Computed values

[HISS] F on O's site in amorphous InGaZnO4 of low density (5.53 g/cm³), at an O site originally bonded to Ga at 1.83 Å, Zn at 1.98 Å, In at 2.16 Å, Zn at 2.49 Å, Fermi level at the conduction band minimum, against ½F2 and ½O2 (remark: a learned potential made the glass; not checked against measurements; one site in one model; in a larger cell the conduction band may take its electrons): formation energy (charge -1) = 0.88 eV
[rev-vdW-DF2] amorphous SiO2 with 4.1 OH per nm², band of the antisymmetric Hf-Cl stretch of Cl bonded to Hf (one mode per cell) at the reacting site before the step O-H* + O-HfCl3* → (O)2HfCl2* + HCl (earlier: HfCl4 binds at O-H and loses Cl as HCl), 1.5 nm² cell (remark: such values missed their lab check in r2SCAN+rVV10; one small patch, and a learned potential made the glass; less sure, as it couples to atoms that were held): harmonic wavenumber = 322 cm-1